When R-3c AlF3(10-14) on Fm-3m CdF2(110) is calculated with r2SCAN+rVV10, the ideal work of separation is 1.25 J/m^2, the closest atomic contact across the interface is 1.79 Å and the interfacial dipole energy is 3.77 eV. We ran r2SCAN+rVV10 on spinel ZnRh2O4(100) with a NaCl-type LiI(100) overlayer and found that its ideal work of separation is 1.29 J/m^2, its closest atomic contact across the interface is 1.84 Å and its interfacial dipole energy is -0.710 eV. When orthorhombic BaI2(001) with a hexagonal MoTe2(0001) overlayer is calculated with r2SCAN+rVV10, the ideal work of separation is 0.250 J/m^2, the closest atomic contact across the interface is 3.70 Å and the interfacial dipole energy is -0.193 eV. When a Zn(0001) coating on MoN-terminated δ-MoN-structured MoN(11−20) is calculated with r2SCAN+rVV10, the ideal work of separation is 2.02 J/m^2, the adhesion energy W_ad (capped at twice the metal's surface energy) is 1.15 J/m^2, the Young–Dupré contact angle is 0 deg and the interfacial distance is 2.17 Å. We ran r2SCAN+rVV10 on cubic NaCl(100) with a hexagonal BaAg5(10-10) overlayer (remark: this method failed a lab check: work of separation) and found that its ideal work of separation is 0.375 J/m^2. We ran r2SCAN+rVV10 on P6/mmm VB2(10-11) on Pm-3m LaPd3(111), fit 2 and found that its ideal work of separation is 2.55 J/m^2, its closest atomic contact across the interface is 2.13 Å and its Φ(film) − Φ(substrate) is 1.06 eV. When tetragonal GeO2(110) with a tetragonal MgF2(100) overlayer, lattice match 4 is calculated with r2SCAN+rVV10, the ideal work of separation is 1.00 J/m^2, the closest atomic contact across the interface is 1.86 Å and the interfacial dipole energy is -1.08 eV. We ran r2SCAN+rVV10 on P4/nmm BiOCl(001) on Pnma CaTiO3(010) and found that its ideal work of separation is 0.522 J/m^2, its closest atomic contact across the interface is 2.75 Å and its interfacial dipole energy is -0.779 eV.